{"compound": "Li7TaO6", "space_group": "R3", "method": "r2SCAN", "vibrational free energy F_vib at T = 50 K [meV per atom]": 77, "vibrational free energy F_vib at T = 100 K [meV per atom]": 76, "vibrational free energy F_vib at T = 200 K [meV per atom]": 71, "vibrational free energy F_vib at T = 298 K [meV per atom]": 59, "vibrational free energy F_vib at T = 600 K [meV per atom]": -10, "vibrational free energy F_vib at T = 1000 K [meV per atom]": -157}